Computed values

Task: estimate the r2SCAN+rVV10 result for tetradymite (Bi2Te2S) (R-3m) (ε_[11-20] = -3%, uniaxial).
Answer: min. optical phonon freq. at Γ (imag. as negative) 35.84 cm-1

Q: What does HSE06 give for rhombohedral scandium indium aluminum nitride (Sc3In2Al2N7) (R-3m) ((0001) biaxial strain, ε = -1%)?
A: The min. optical phonon freq. at Γ (imag. as negative) is 78.34 cm-1.

Q: What does PET-OMat-S+D3(BJ) (machine-learned potential) give for Ga3Al3TeSe2S3 (P31m) (+2% biaxial strain in the (0001) plane, other dimensions held)?
A: The min. optical phonon freq. at Γ (imag. as negative) is 63.16 cm-1.

Task: estimate the PBEsol+SOC result for L21 MnFe2Ga (Fm-3m) (remark: not the ground state).
Answer: density of states within about 0.2 eV of the Fermi energy 1.647 states/eV per atom, largest local spin magnetic moment μ_spin 1.986 μ_B and largest orbital moment magnitude on any atom 0.087 μ_B

Q: What does HSE06 give for tetragonal potassium tantalum arsenide (KTaAs2) (I-42d) ((001) biaxial strain, ε = -0.8%)?
A: The atomic volume is 34 Å³/atom.

Q: What does MACE-MPA-0 (machine-learned potential) give for orthorhombic Co-Pd-Ag-In compound CoPdAgIn (Pmmm) (in the PtPdAgIn lattice) (remark: without LO-TO splitting)?
A: The highest-frequency Γ mode without LO–TO splitting is 153 cm-1.

Q: What does r²SCAN give for Cu2ZnSnSe2Te2 (Fmm2)?
A: The computed bandgap energy is 0.0 eV.

Task: estimate the Hartree-Fock result for monoclinic ordered Cd0.5Hg0.5Se0.25S0.5Te0.25 (Pm) (ε_[010] = +1%, uniaxial).
Answer: E_strained − E_unstrained 0.567 meV atom⁻¹ and uniaxial stress (+ tensile, − compressive) 0.568 GPa

Task: estimate the PBEsol result for cubic lanthanum gallium oxide (La3GaO) (Pm-3m).
Answer: atomic volume 24 Å³/atom

Task: estimate the LDA result for Ga7As5Sb2 (I-4m2) (remark: doubtful: it includes the strain energy of another functional's geometry).
Answer: formation energy per atom -0.2 eV/atom

Task: estimate the PET-OMat-S (machine-learned potential) result for trigonal cadmium zinc telluride (CdZn2Te3) (P3m1) (remark: without LO-TO splitting).
Answer: highest-frequency Γ mode without LO–TO splitting 177 cm-1

Q: What does PBEsol give for tetragonal barium strontium magnesium oxide (Ba2SrMgO) (P4/mmm)?
A: The atomic volume is 32 Å³/atom.